Computed values

PBE run on niobium phosphide (NbP) (I4₁md, tetragonal), (110) face, d_slab = 3.5 Å finished: work function = 4.07 eV
r²SCAN+D3(BJ) run on calcium nitride hydride (Ca₂NH) (P-3m1, trigonal), (10-10) face, d_slab = 15.0 Å finished: calculated smallest direct gap = 0.787 eV
rev-vdW-DF2 run on ZrHfS₃Se (P3m1, trigonal), Bi_Se defect, substitution level 1/4 (remark: doubtful: it includes the strain energy of another functional's geometry) finished: substitution energy = 2.31 eV
LDA run on perovskite potassium nickel trifluoride, Ba_K defect, doped with 25% barium (remark: doubtful: the cells may be in different spin or electronic states, so their differences needn't come from the stated change) finished: net spin moment of the cell = 7 μB
HSE06+D3(BJ) run on lithium fluoride (LiF), (001) face, d_slab = 9.8 Å finished: electron affinity = 0.88 eV; vs experiment: LiF (Fm-3m): electron affinity 1 eV (nanostructure, 15 nm nanocrystalline film on Si(001), not epitaxial, (e)
PBE+D3(BJ) run on AlIn₂Ga₃As₆ (P31m, trigonal) finished: volume = 24.7 Å³/atom
PBEsol run on Ti₃Rh₅ (Pbam, orthorhombic), Hf_Ti defect (12-fold site), doped with 16.7% hafnium finished: density of states within about 0.4 eV of the Fermi level = 0.530 states/eV per atom
r2SCAN run on Pb₅S₄Se (C2/m, monoclinic), neutral V_Pb defect (site 1 of 3), 30-atom host supercell, chemical potentials taken from the elemental phases (remark: doubtful: it includes the strain energy of another functional's geometry) finished: formation energy = 2.23 eV
rev-vdW-DF2 run on SrBiS2F (P4/nmm), sheet, 2 layers finished: cleavage energy = 0.57 J/m2
PBE run on ScBiO₂Se (Cmcm, orthorhombic) finished: calculated band gap = 1.00 eV
HSE06 run on YAl₃N₄ (Cmmm, orthorhombic) finished: calculated band gap = 2.92 eV
rVV10 run on CdI2-type iron(II) bromide, sheet, 1-layer slab finished: cleavage energy = 0.29 J/m2